Computed values

reaction [HfCl5(H2O)]⁻ + Cl⁻ ⇌ [HfCl6]²⁻ + H2O in aqueous solution | ωB97M-V/SMD//B3LYP-D4 with 12 explicit outer waters (remark: this method missed its lab check; the method's mean absolute error on like measurements is 1.8 log units) | log10 of the stability constant at 25 °C: -6.3 | standard free energy of reaction (ΔG°_r, 25 °C): 35.8 kJ/mol
substitution of C2H3N for H2O in aqueous [Zn(H2O)6]²⁺ to form [Zn(C2H3N)(H2O)5]²⁺, ligand, in any protonation state: acetonitrile | PBE0-D3(BJ)/SMD//B3LYP-D4 with 12 explicit outer waters (remark: the same calculation in ωB97M-V/SMD missed its lab check; the method's mean absolute error on like measurements is 2.2 log units) | log10 of the stability constant at 25 °C: 2.0
the aqueous equilibrium [Cu(H2O)6]²⁺ + C2H3O3⁻ ⇌ [Cu(C2H3O3)(H2O)4]⁺ + 2 H2O, ligand, in any protonation state: glycolate | r2SCAN-D4/SMD//B3LYP-D4 with 12 explicit outer waters (remark: the same calculation in ωB97M-V/SMD missed its lab check; the method's mean absolute error on like measurements is 1.9 log units) | log10 of the stability constant at 25 °C: 8.4
the aqueous equilibrium [Al(H2O)6]³⁺ + C6H5O⁻ ⇌ [Al(C6H5O)(H2O)5]²⁺ + H2O, ligand, in any protonation state: phenolate | ωB97M-V/SMD//B3LYP-D4 with 12 explicit outer waters plus a DLPNO-CCSD(T) correction found without them (remark: the same calculation in ωB97M-V/SMD missed its lab check; the method's mean absolute error on like measurements is 2.3 log units) | log10 of the stability constant at 25 °C: 4.0
ligand-exchange equilibrium [Pd(H2O)4]²⁺ + C2H8N2 ⇌ [Pd(C2H8N2)(H2O)2]²⁺ + 2 H2O in water, ligand, in any protonation state: ethylenediamine | PBE0-D3(BJ)/SMD//B3LYP-D4 with 12 explicit outer waters (remark: the same calculation in ωB97M-V/SMD missed its lab check; the method's mean absolute error on like measurements is 2.2 log units; a structure keeps a stray imaginary mode) | log10 of the stability constant at 25 °C: 25.4
displacement of H2O from neutral [NiF2(H2O)4] by F⁻ in water to give the [NiF3(H2O)3]⁻ anion | r2SCAN-D4/SMD//B3LYP-D4 with 12 explicit outer waters (remark: the same calculation in ωB97M-V/SMD missed its lab check; the method's mean absolute error on like measurements is 1.9 log units) | log10 of the stability constant at 25 °C: -1.4
displacement of H2O from [Fe(NH3)4(H2O)2]³⁺ by NH3 to form [Fe(NH3)5(H2O)]³⁺ in aqueous solution | LC-ωPBE-D3(BJ)/SMD//B3LYP-D4 with no outer waters (remark: the same calculation in ωB97M-V/SMD missed its lab check; the method's mean absolute error on like measurements is 8.8 log units) | log10 of the stability constant at 25 °C: 8.3
aqueous equilibrium [Cu(C2O4)(H2O)]⁻ + C2O4²⁻ ⇌ [Cu(C2O4)2]³⁻ + H2O, ligand, in any protonation state: oxalate | ωB97M-V/C-PCM//B3LYP-D4 with no outer waters (remark: the same calculation in ωB97M-V/SMD missed its lab check) | log10 of the stability constant at 25 °C: 4.5
aqueous-phase conversion of [Ga(H2O)6]³⁺ to [Ga(H2PO4)(OH)(H2O)4]⁺ by uptake of HPO4²⁻ and loss of H2O, ligand, in any protonation state: phosphate | PBE0-D3(BJ)/SMD//B3LYP-D4 with 12 explicit outer waters (remark: the same calculation in ωB97M-V/SMD missed its lab check; the method's mean absolute error on like measurements is 2.2 log units) | log10 of the stability constant at 25 °C: 3.4
aqueous complex formation ([Co(H2O)6]^2+ + HPO4^2- = [Co(HPO4)(H2O)5] + H2O), ligand, in any protonation state: phosphate | PBE0-D3(BJ)/SMD//B3LYP-D4 with no outer waters (remark: the same calculation in ωB97M-V/SMD missed its lab check; the method's mean absolute error on like measurements is 8.8 log units; a structure keeps a stray imaginary mode) | log10 of the stability constant at 25 °C: 13.8
complexation equilibrium [Ni(H2O)6]²⁺ + C6H12NO4⁻ ⇌ [Ni(C6H12NO4)(H2O)2]⁺ + 4 H2O in water, ligand, in any protonation state: bicinate | r2SCAN-D4/SMD//B3LYP-D4 with 12 explicit outer waters (remark: the same calculation in ωB97M-V/SMD missed its lab check; the method's mean absolute error on like measurements is 1.9 log units) | log10 of the stability constant at 25 °C: 12.0
substitution of C3H6NO2⁻ for H2O in aqueous [Ga(H2O)6]³⁺ to form [Ga(C3H7NO2)(OH)(H2O)4]²⁺, ligand, in any protonation state: β-alaninate | DLPNO-CCSD(T)/CBS//B3LYP-D4 plus ωB97M-V/SMD solvation with no outer waters (remark: the same calculation in ωB97M-V/SMD missed its lab check; the method's mean absolute error on like measurements is 9.5 log units) | log10 of the stability constant at 25 °C: 23.7
the aqueous equilibrium [Mn(H2O)6]²⁺ + C2H8N2 ⇌ [Mn(C2H8N2)(H2O)4]²⁺ + 2 H2O, ligand, in any protonation state: ethylenediamine | PBE0-D3(BJ)/SMD//B3LYP-D4 with 12 explicit outer waters (remark: the same calculation in ωB97M-V/SMD missed its lab check; the method's mean absolute error on like measurements is 2.2 log units; a structure keeps a stray imaginary mode) | log10 of the stability constant at 25 °C: 7.6
displacement of one H2O from [Fe(NO3)(H2O)5]²⁺(aq) by NO3⁻(aq) to form [Fe(NO3)2(H2O)4]⁺(aq), ligand, in any protonation state: nitrate | ωB97M-V/SMD//B3LYP-D4 with 12 explicit outer waters (remark: this method missed its lab check; the method's mean absolute error on like measurements is 1.8 log units) | log10 of the stability constant at 25 °C: -3.5 | standard free energy of reaction (ΔG°_r, 25 °C): 20.1 kJ/mol
reaction [Ga(H2O)6]³⁺ + C2H3O3⁻ ⇌ [Ga(C2H3O3)(H2O)4]²⁺ + 2 H2O in aqueous solution, ligand, in any protonation state: glycolate | LC-ωPBE-D3(BJ)/SMD//B3LYP-D4 with no outer waters (remark: the same calculation in ωB97M-V/SMD missed its lab check; the method's mean absolute error on like measurements is 8.8 log units) | log10 of the stability constant at 25 °C: 12.5
displacement of one H2O from [Mn(H2O)6]²⁺(aq) by CH2N5⁻(aq) to form [Mn(CH2N5)(H2O)5]⁺(aq), ligand, in any protonation state: 5-aminotetrazolate | PBE0-D3(BJ)/SMD//B3LYP-D4 with no outer waters (remark: the same calculation in ωB97M-V/SMD missed its lab check; the method's mean absolute error on like measurements is 8.8 log units) | log10 of the stability constant at 25 °C: 5.1